Simulation summary

DFT (r2SCAN) gives orthorhombic ZnPtSi (Pnma) a permittivity at 633 nm (ε1) of -1.0 and a permittivity at 633 nm (ε2) of 21.
DFT (r2SCAN) predicts that tetragonal ordered Zr₀.₅Ti₁.₅Pd (P4mm) has a mean Bader basin volume (Zr) of 18.9 Å³, a mean Bader basin volume (Ti) of 12.8 Å³ and a mean Bader basin volume (Pd) of 22.0 Å³.
DFT (r2SCAN) predicts that tetragonal InAuZr₂ (I4/mmm) has an interband ε2 (0.5 eV) of 75, an interband ε2 (0.75 eV) of 43, an interband ε2 (1 eV) of 30, an interband ε2 (1.25 eV) of 20, an interband ε2 (1.5 eV) of 14 and an interband ε2 (2 eV) of 11.
r2SCAN+rVV10 predicts that triclinic C₁₇H₁₃F₃N₂O₃S (P1̄) has an electrons per atom (filled shells, C 2p) of 2.7, a band centre from the valence band top (filled shells, C 2p) of -4.48 eV, an electrons per atom (filled shells, H 1s) of 0.7, a band centre from the valence band top (filled shells, H 1s) of -5.54 eV, an electrons per atom (filled shells, O 2p) of 4.8 and a band centre from the valence band top (filled shells, O 2p) of -2.82 eV.
DFT (r2SCAN) predicts that cubic Al₂IrTa₃C (Fd3̄m) has a wavelength (dip in reflectance) of 520 nm and a reflectance (dip in reflectance) of 48 %.
DFT (r2SCAN) gives LaY4Au5 (P4/mmm) a calculated band gap with spin-orbit coupling of 0.00 eV.
r2SCAN shifted to the HSE06 gap predicts that monoclinic EuPb₄Sb₃O₁₃ (Cm) has a calculated onset above band gap of 0.42 eV, an onset of direct absorption at 10 per μm of 5.02 eV, a direct absorption at 589 nm of 0.00 per μm and an efficiency of an ideal solar cell 0.5 μm thick by direct absorption of 3.2 %.
DFT (r2SCAN) predicts that hexagonal RuScP (P6̄2m) has a reflectance (450 nm) of 47 %, a reflectance (550 nm) of 47 %, a reflectance (633 nm) of 46 % and a reflectance (650 nm) of 45 %.
DFT (r2SCAN) predicts that monoclinic SnAg₄Mg (C2/m) has a mean Bader basin volume (Mg) of 6.2 Å³, a mean Bader basin volume (Ag) of 20.5 Å³ and a mean Bader basin volume (Sn) of 23.1 Å³.
DFT (r2SCAN) predicts that Sr2PtGeN (P21/m) has a states at the Fermi level per eV per atom of its element (Sr 4d) of 0.32, a states at the Fermi level per eV per atom of its element (Pt 5d) of 0.18, a states at the Fermi level per eV per atom of its element (Ge 4s) of 0.075, a states at the Fermi level per eV per atom of its element (Ge 4p) of 0.32 and a states at the Fermi level per eV per atom of its element (N 2p) of 0.23.
DFT (r2SCAN) gives monoclinic CuCs₂H₄F₁₀ (P2₁/c) a quadrupole coupling size (Cu) of 58.8 MHz and a highest NQR line (Cu) of 32.9 MHz.
r2SCAN+U+rVV10 gives tetragonal RuCuO₄ (I4₁/a) a net magnetic moment of 0.00 μB/atom.
r2SCAN+U+rVV10 predicts that Fr2MoOCl5 (I4mm) has an electron density of states mass of 9.8 m_e, an effective density of conduction states at 300 K of 7.7e+20 per cm³, a distance to the next conduction band of its spin of 0.00 eV, a hole mass of 7.2 m_e, a hole density of states mass of 5.3 m_e and an effective density of valence states at 300 K of 3e+20 per cm³.
r2SCAN+rVV10 shifted to the HSE06 gap predicts that monoclinic NpGe₂F₈ (C2/m) has a refractive index at 589 nm (perpendicular to the ab plane) of 1.73, a refractive index at 589 nm (along a) of 1.76 and a refractive index at 589 nm (along b) of 1.76.
DFT (r2SCAN) predicts that Ag2AuTe3 (Immm) has a reflectance (450 nm) of 37 %, a reflectance (550 nm) of 25 %, a reflectance (633 nm) of 73 % and a reflectance (650 nm) of 77 %.
DFT (r2SCAN) gives CaCuAsO4 (Imma) an electron density of states mass of 0.81 m_e, an effective density of conduction states at 300 K of 1.8e+19 per cm³, a distance to the next conduction band of 0.68 eV, a hole mass of 1.4 m_e, a hole density of states mass of 2.0 m_e and an effective density of valence states at 300 K of 7.1e+19 per cm³.
r2SCAN+rVV10 predicts that monoclinic AgCuRb₄As₂ (C2/m) has an elastic constant (C11) of 41.0 GPa, an elastic constant (C12) of 11.9 GPa, an elastic constant (C13) of 21.5 GPa, an elastic constant (C22) of 47.6 GPa, an elastic constant (C23) of 8.0 GPa and an elastic constant (C33) of 32.7 GPa.
r2SCAN+rVV10 shifted to the HSE06 gap predicts that C3H10N2O3 (P21/c) has an onset of direct absorption at 1 per μm of 7.06 eV, a calculated onset above band gap of 0.31 eV, an onset of direct absorption at 10 per μm of 7.56 eV, a direct absorption at 589 nm of 0.00 per μm and an efficiency of an ideal solar cell 0.5 μm thick by direct absorption of 0.0 %.
r2SCAN+rVV10 predicts that triclinic C₁₆H₁₆N₄O (P1̄) has an energy above hull of 218 meV/atom, a cohesive energy of 4.98 eV/atom and a density of 1.37 g/cm³.
DFT (r2SCAN) gives hexagonal Ta₄CuSe₈ (P6₃/mmc) a volume of 20.8 Å³/atom.
r2SCAN+rVV10 predicts that Sr2GaBiP (P21/m) has a unscreened plasma energy of free electrons of 2.25 eV, a least unscreened plasma energy over polarisations of 0.74 eV, a lowest plasmon of 11.89 eV, a sunlight absorbed by an opaque piece of 65 %, a daylight through a 10 nm film of 47 % and a width of hyperbolic range of 0.20 eV.
r2SCAN+U predicts that triclinic Fe₂B₂O₅ (P1̄) has a shear modulus of 42.3 GPa, a Young's modulus of 115 GPa, a Poisson ratio of 0.35, a density of 3.88 g/cm³, a hydrostatic bulk modulus of 119 GPa and a universal anisotropy index of 1.7.
DFT (r2SCAN) gives Zr2Co3Sn2 (R3m) (remark: metallic, and in good metals electrons carry most of the heat) a bulk over shear modulus of 1.79, a longitudinal sound speed of 5.28 km/s, a transverse sound speed of 2.99 km/s, a mean sound speed of 3.33 km/s, a Debye temperature of 386 K and a minimum lattice thermal conductivity of 0.95 W/(m K).
DFT (r2SCAN) predicts that cubic Pt₂NiSe₄ (Fd3̄m) has a mean Bader charge (Ni) of 0.33 e, a mean Bader charge (Pt) of 0.18 e and a mean Bader charge (Se) of -0.17 e.